[r2SCAN+rVV10] La₂Si₂O₇ in non-crystalline form, reaction Si-O + HF → Si-F + H-O of one molecule with one Si-O bond, Si–O scission at a site chosen as representative, 1.61 Å bond, target Si bound to 4 O, leaving-group O shared by 1 Si and 3 La at 94°, 96° and 145° to the cleaved bond (remark: this method missed its lab check on reaction energies; a learned potential made the glass; other bonds change too; the search is unsure in glasses with a metal; the attacked bond doesn't fully break): Gibbs free energy of reaction at 25 °C with each gas at 1 bar = 1.00 eV, Gibbs free energy of reaction at 400 °C with each gas at 1 bar = 1.60 eV, Gibbs free energy of reaction at 900 °C with each gas at 1 bar = 2.38 eV
[r2SCAN+rVV10] GeO₂ in non-crystalline form, reaction Ge-O + CH3OH → Ge-OCH3 + H-O of one molecule with one Ge-O bond, scissile bond of 1.77 Å chosen to give a low-energy product, attacked Ge center 4-fold coordinated by O, departing O 2-fold by Ge with a bond angle of 111° (remark: this method missed its lab check on reaction energies; a learned potential made the glass; other bonds change too; the attacked bond doesn't fully break): Gibbs free energy of reaction at 25 °C with each gas at 1 bar = -0.38 eV, Gibbs free energy of reaction at 400 °C with each gas at 1 bar = 0.21 eV, Gibbs free energy of reaction at 900 °C with each gas at 1 bar = 0.95 eV
[r2SCAN+rVV10] amorphous As2Se3, reaction Se-Se + H2 → Se-H + H-Se of one molecule with one Se-Se bond, at one 2.36 Å bond picked as typical, with the attacked Se bonded to 1 Se and 1 As, and the leaving Se to 1 Se and 1 As at an angle of 108° to the bond (remark: this method missed its lab check on reaction energies; a learned potential made the glass): Gibbs free energy of reaction at 25 °C with each gas at 1 bar = 0.55 eV, Gibbs free energy of reaction at 400 °C with each gas at 1 bar = 0.98 eV, Gibbs free energy of reaction at 900 °C with each gas at 1 bar = 1.54 eV
[r2SCAN+rVV10] HfAl₂O₅ in non-crystalline form, reaction Al-O + H2 → Al-H + H-O of one molecule with one Al-O bond, at a typical 1.82 Å bond making Al–O–Al angles of 98° and 132°, target Al bonded to 5 O, leaving O to 3 Al (remark: this method missed its lab check on reaction energies; a learned potential made the glass; other bonds change too; the search is unsure in glasses with a metal; the attacked bond doesn't fully break): Gibbs free energy of reaction at 25 °C with each gas at 1 bar = 2.12 eV, Gibbs free energy of reaction at 400 °C with each gas at 1 bar = 2.64 eV, Gibbs free energy of reaction at 900 °C with each gas at 1 bar = 3.33 eV
[r2SCAN+rVV10] GeSe in non-crystalline form, reaction Ge-Se + H2 → Ge-H + H-Se of one molecule with one Ge-Se bond, at a typical Ge–Se–Ge linkage of 109°, breaking bond 2.52 Å, target Ge bonded to 3 Se, leaving Se to 2 Ge (remark: this method missed its lab check on reaction energies; a learned potential made the glass; the attacked bond doesn't fully break; includes a lasting rearrangement of the glass): Gibbs free energy of reaction at 25 °C with each gas at 1 bar = 1.56 eV, Gibbs free energy of reaction at 400 °C with each gas at 1 bar = 2.00 eV, Gibbs free energy of reaction at 900 °C with each gas at 1 bar = 2.58 eV
[r2SCAN+rVV10] hydrogenated amorphous silicon carbon nitride (SiCN:H) with 21 at.% H (model composition Si₄₆N₃₂C₂₆H₂₈), reaction Si-H + HCl → Si-Cl + H2 of one molecule with one Si-H bond, local environment of one typical 1.49 Å bond: 1 H, 1 N and 2 C around the attacked Si, 1 Si on the leaving H (remark: this method missed its lab check on reaction energies; the glass is a bond-switching model; other bonds change too; this glass's gap and easiest reactions may be those of defects): Δ_rG at 25 °C and gas partial pressures of 1 bar each, with the by-product released as a gas = -1.00 eV, Δ_rG at 400 °C and gas partial pressures of 1 bar each, with the by-product released as a gas = -0.91 eV, Δ_rG at 900 °C and gas partial pressures of 1 bar each, with the by-product released as a gas = -0.82 eV
[r2SCAN+rVV10] borophosphosilicate glass (BPSG) with 3 B and 2 P atoms per 14 Si atoms (Si₂₈B₆P₄O₇₅ cell), reaction P-O + H2S → P-SH + H-O of one molecule with one P-O bond, at a single 1.57 Å bond chosen to give a low transition state and a low product, with the attacked P bonded to 4 O and the departing O bonded to 1 P and 1 Si at 151° to the bond (remark: this method missed its lab check on reaction energies; the glass is a bond-switching model): Gibbs free energy of reaction at 25 °C with each gas at 1 bar = 0.52 eV, Gibbs free energy of reaction at 400 °C with each gas at 1 bar = 1.14 eV, Gibbs free energy of reaction at 900 °C with each gas at 1 bar = 1.92 eV
[r2SCAN+rVV10] a-C:H with 36 at.% H (modeled as C₉₆H₅₄), reaction C=C + HCl → C(Cl)-CH of one molecule with one C=C bond, at one 1.34 Å bond picked for a low transition state, with the attacked C bonded to 3 C, and the double bond's other C to 1 H and 2 C at angles of 110° and 126° to the bond (remark: this method missed its lab check on reaction energies; the glass is a bond-switching model): Gibbs free energy of reaction at 25 °C with each gas at 1 bar = 0.04 eV, Gibbs free energy of reaction at 400 °C with each gas at 1 bar = 0.67 eV, Gibbs free energy of reaction at 900 °C with each gas at 1 bar = 1.49 eV